DFT results

When Ga₄TiO₈ (#12) is calculated with GGA-PBEsol, the theoretical bandgap energy is 2.51 eV.

We ran r²SCANh on InAl7As7P (Cm) (at 8 GPa) and found that its theoretical bandgap energy is 1.97 eV.

When WTa2S4Se2 (P-6m2) is calculated with rev-vdW-DF2, the formation energy per atom is -0.98 eV atom⁻¹.

When CeMnCuGe₂ (#119) is calculated with r²SCAN (remark: doubtful: the cell isn't fully relaxed), the mean atomic volume is 18.4 Å^3/atom.

We ran MACE-MPA-0 (machine-learned potential) on RuFeCoGa (F-43m) (remark: without LO-TO splitting) and found that its ω_max(Γ) is 217 cm^-1.

We ran HSE on double perovskite Cs₂ScAgBr₆ and found that its theoretical smallest direct gap is 4.365 eV and its harmonic mean of the directional hole effective masses is 0.689 m_0.

We ran SOGGA on Mn₃Co₄Pb (#123) and found that its formation energy per atom is 0.18 eV atom⁻¹.

We ran r²SCAN+D3(BJ) on C₄H₈N₃O₄As (#1) (remark: doubtful) and found that its harmonic mean of the directional hole effective masses is 4.950 m_0.

When HfTi₃Si₄ (#47) is calculated with PET-MAD-S 1.6 (machine-learned potential), the mean atomic volume is 15.2 Å^3/atom.

We ran SevenNet-l3i5 (machine-learned potential) on Sn2LaTaO6 (R-3) and found that its single-crystal elastic constant C11 is 68.45 GPa, its single-crystal elastic constant C12 is 70.32 GPa, its single-crystal elastic constant C13 is 21.22 GPa, its single-crystal elastic constant C33 is 96.40 GPa and its single-crystal elastic constant C44 is 42.52 GPa.

When lithium niobate-type ZnGeO₃ (-1.6% biaxial strain in the (11-20) plane) is calculated with r²SCAN, the onset of the high-absorption region (α ≥ 10/μm) is 4.411 eV, the optical reflectivity at a wavelength of 589 nm is 12.03 %, the index of refraction at 589 nm is 2.062, the optical constant k at λ = 589 nm is 0.000, the index of refraction at 193 nm is 2.330 and the optical constant k at λ = 193 nm is 0.455.

We ran r²SCAN on AgLi2LaBi2 (P-3m1) (remark: without LO-TO splitting) and found that its ω_max(Γ) is 321 cm^-1.

We ran r²SCAN on BeCd6Te7 (R3) and found that its lattice parameter along the a axis is 12.00 Å, its unit-cell edge length c is 11.13 Å, its crystal density is 5.656 g cm⁻³ and its average nearest-neighbor distance ⟨dNN⟩ is 2.702 Å.

When RuPtNi₂Ge₂ (#99) is calculated with SCAN+rVV10, the net magnetization is 0.22 μB per atom.

We ran GGA-PBEsol on Mg₃ZnAl₂P₂N₈ (#1) and found that its lowest zone-center optical phonon frequency (negative if imaginary) is 157.9 cm^-1.

When AuRhS₂ (#194) is calculated with GGA-PBEsol, the mean atomic volume is 18.7 Å^3/atom.